Simulation summary

According to r2SCAN, the (11-20) rhombohedral La2PTe surface (space group R3m, no. 160) (17.0 Å thick film) has a density of states within about 0.2 eV of the Fermi level of 0.568 states/eV per atom.
At the SCAN+rVV10 level, hexagonal Cr3Nb2Si (space group P63/mmc, no. 194) shows a density of states within about 0.4 eV of the Fermi level of 0.527 states/eV per atom.
At the LDA level, the (100) orthorhombic IrMgP surface (space group Pnma, no. 62) (6.4 Å thick film) shows a work function of 4.4 eV.
According to HSE06, the (010) orthorhombic ZnHgS2 surface (space group Pna21, no. 33) (7.9 Å thick film) has a calculated band gap of 2.6 eV.
At the r2SCAN level, the (001) surface of YIrGa (space group Pnma) (15.4 Å film) shows a mean distance to the nearest neighbour of 2.644 Å, a distance between the film's outermost nuclei of 14.25 Å and a shortest distance between two atoms of 2.528 Å.
At the OFR2 level, IrCoGa2 (space group P4/mmm) shows a net moment of 0.1 μB/atom.
According to rSCAN, monoclinic SnInAg2Au8 (space group C2/m, no. 12) has a density of states within about 0.4 eV of the Fermi level of 0.269 states/eV per atom.
At the HSE06 level, tetragonal PbSr4S5 (space group I4/m, no. 87) shows a lattice constant a of 9.531 Å, a lattice constant c of 6.023 Å, a density of 4.359 g/cm³, a mean distance to the nearest neighbour of 3.003 Å and a shortest distance between two atoms of 3.001 Å.
At the MACE-MPA-0 (machine-learned potential) level, the (110) tetragonal CdSnSe2 surface (space group P4/mmm, no. 123) (11.6 Å thick film) shows a surface energy of 0.2 J/m2.
According to PET-MAD-S 1.6 (machine-learned potential), monoclinic Mo2V3TiHf (space group C2/m, no. 12) has an energy of formation of 0.0 eV/atom.
At the AM05 level, the neutral V_Ag defect (site 1 of 3) in orthorhombic AlAg5 (space group Cmmm, no. 65) (supercell of 36 atoms, under silver-rich conditions) (remark: doubtful: it includes the strain energy of another functional's geometry) shows a defect formation energy of 1.1 eV.
According to PBEsol, the Mg_Ti defect in cubic Cu2Ti (space group Fd-3m, no. 227) (1 in every 8 substituted) has a density of states within about 0.4 eV of the Fermi level of 1.025 states/eV per atom, a spin polarisation near the Fermi level of 25.07 %, a net spin moment of the cell of 10.37 μB and a largest spin moment on one atom of 1.128 μB.
At the r2SCAN level, the (100) surface of Sc2Pt5Zn (space group Pbam) (8.3 Å film) shows a work function of 4.0 eV.
At the HSE06 level, the neutral Br_Cl defect in tetragonal Tl2SeCl2Br4 (space group I4/m, no. 87) (periodic cell with 36 atoms) shows a calculated widest gap near the Fermi level of 2.378 eV and a calculated gap between filled and empty levels of 2.378 eV.
At the HSE12 level, the (11-20) rhombohedral Mo4C3 surface (space group R3m, no. 160) (7.5 Å thick film) (remark: doubtful: it includes the strain energy of another functional's geometry) shows a surface energy of 2.8 J/m2.
At the vdW-DF-cx level, monoclinic AlIn7PSb7 (space group Pm, no. 6) shows a density of states within about 0.4 eV of the Fermi level of 0.394 states/eV per atom.